Q: What does r2SCAN meta-GGA give for Cl occupying a Sc site at the coincidence-site-lattice Σ3 (112)[1-10] symmetric tilt boundary in L1_2 Al3Sc (1 solute atom per 1.64 nm²) (remark: not checked against measurements)?
A: The minimum segregation energy over all sites, relative to a substitutional site in bulk Al3Sc (negative if bound) is -2.00 eV.